compound & case & theory & remark & transition level above valence band (+2/+1) [eV] & transition level below conduction band (+2/+1) [eV] & transition level above valence band (+1/0) [eV] & transition level below conduction band (+1/0) [eV] & transition level above valence band (0/-1) [eV] & transition level below conduction band (0/-1) [eV] \\
\hline
rhombohedral LaAlO$_3$ & Ca-vacancy pair (Ca$_{La}$–v$_{O}$) & HSE06 & a level of Ca_La–v_O may be missing & 0.04 & 5.43 & 3.81 & 1.65 & 4.14 & 1.32 \\